{"formula": "bare Ge(111), with adatoms and rest atoms (2×2)", "case": "etch step COF2(g) → COF (on 1 Ge) + F (on 1 Ge) (COF2 breaking its C-F bond), 1.66 nm² surface cell", "xc": "HSE06-D3(BJ)//r2SCAN+rVV10", "remark": "its k-points omit Γ, so the gap may be too wide", "calculated pre-reaction bandgap of the thin slab with surface states [eV]": 0.86, "position of the slab's highest filled level prior to reaction, with the vacuum level set to zero [eV]": -4.87, "energy of the lowest unoccupied state of the initial slab, referenced to vacuum [eV]": -4.01}